Computed values

IrSeTe [R3], P_{Te} defect (site 2 of 2), 1/8 substitution by PBE -> length of lattice vector a 8.827 angstrom, unit-cell parameter c 10.98 angstrom, mean dopant–neighbour distance over the 4 closest atoms 2.448 angstrom, relative change in volume per atom -2.222 %
Pb2SSe [R-3m] by PBEsol -> length of lattice vector a 4.245 angstrom, unit-cell parameter c 20.79 angstrom
S7SeSn4 [R3m] by PBE -> length of lattice vector a 7.533 angstrom, unit-cell parameter c 18.23 angstrom
C2N3Zr5 [R-3m], Hf_{Zr} defect (next to 6 N), x_Hf = 20% by PBEsol -> length of lattice vector a 3.248 angstrom, unit-cell parameter c 39.76 angstrom, mean dopant–neighbour distance over the 6 closest atoms 2.250 angstrom, relative change in volume per atom -0.788 %
SnSiO4 [P21], Ta substituting for Sn, 1 in 4 by r2SCAN -> length of lattice vector a 5.442 angstrom, b lattice parameter 4.729 angstrom, unit-cell parameter c 7.465 angstrom, mean dopant–neighbour distance over the 5 closest atoms 1.976 angstrom, relative change in volume per atom 9.768 %
AsCuMg [P4/nmm], Se_{As} defect, 1/8 substitution by PBEsol -> length of lattice vector a 3.953 angstrom, unit-cell parameter c 6.318 angstrom, mean dopant–neighbour distance over the 9 closest atoms 2.773 angstrom, relative change in volume per atom 1.145 %
HfLi2O6W [R3], Pb_{Li} defect (3-fold site), 1/8 substitution by PBE -> length of lattice vector a 5.359 angstrom, unit-cell parameter c 13.90 angstrom, mean dopant–neighbour distance over the 3 closest atoms 2.367 angstrom, relative change in volume per atom 5.595 %
BaHfO6SrTa [F-43m], Sb_{Ta} defect, 1/4 substitution by PBE -> length of lattice vector a 8.313 angstrom, mean dopant–neighbour distance over the 6 closest atoms 2.243 angstrom, relative change in volume per atom 2.014 %
SSe2TeZn4 [P3m1] by PBEsol -> length of lattice vector a 4.006 angstrom, unit-cell parameter c 13.17 angstrom, calculated density 5.253 g/cc, average nearest-neighbor distance ⟨dNN⟩ 2.421 angstrom, closest atom–atom distance 2.310 angstrom
S3Se2Zn5 [R3m] by LDA -> length of lattice vector a 3.817 angstrom, unit-cell parameter c 46.91 angstrom, calculated density 4.891 g/cc, average nearest-neighbor distance ⟨dNN⟩ 2.322 angstrom, closest atom–atom distance 2.292 angstrom
Fe [Fmmm], Ru_{Fe} defect, -1.2% (110) epitaxial strain, dopant fraction 1/32 by PBE -> length of lattice vector a 3.380 angstrom, b lattice parameter 3.499 angstrom, unit-cell parameter c 3.636 angstrom, mean dopant–neighbour distance over the 12 closest atoms 2.514 angstrom, relative change in volume per atom 1.072 %
CSi [I-4m2], In_{Si} defect, -1.2% (001) epitaxial strain, dopant fraction 1/16 by PBE -> length of lattice vector a 3.060 angstrom, unit-cell parameter c 4.500 angstrom, mean dopant–neighbour distance over the 4 closest atoms 2.135 angstrom, relative change in volume per atom 1.966 %
Br2Fe2O5Sr3 [I4/mmm], Cd_{Fe} defect, 1/4 substitution by PBE+D3(BJ) (remark: not the ground state) -> length of lattice vector a 4.000 angstrom, unit-cell parameter c 25.50 angstrom, mean dopant–neighbour distance over the 5 closest atoms 2.176 angstrom, relative change in volume per atom 3.969 %
In2N5Sc3 [R-3m] by PBE -> length of lattice vector a 3.267 angstrom, unit-cell parameter c 39.38 angstrom
CdHg2Te3 [C2], Cu_{Hg} defect, 1/8 substitution by r2SCAN -> length of lattice vector a 7.803 angstrom, b lattice parameter 4.716 angstrom, unit-cell parameter c 10.34 angstrom, mean dopant–neighbour distance over the 2 closest atoms 2.525 angstrom, relative change in volume per atom -3.419 %
Ge2HfO8Zr [I-4] by PBEsol -> length of lattice vector a 4.871 angstrom, unit-cell parameter c 10.50 angstrom